First-principles data

crystal; theory; remark; result
Ti adatom on Al(110); r2SCAN+rVV10; the adatom is metastable, as it's lower once it enters or rearranges the surface; "distance to the nearest Al atom (at its lowest site) 2.61 Å; height above the clean surface's outermost atom (at its lowest site) 1.28 Å; Bader charge (at its lowest site) 0.57 e; magnitude of its Hirshfeld spin moment (at its lowest site) 0.39 μB"
Pt_1 on clean NiAl(110); r2SCAN+rVV10; -; "distance to the nearest Al atom (at the easiest hop's saddle) 2.30 Å; height above the clean surface's outermost atom (at the easiest hop's saddle) 1.65 Å; Bader charge (at the easiest hop's saddle) -1.09 e; magnitude of its Hirshfeld spin moment (at the easiest hop's saddle) 0.00 μB"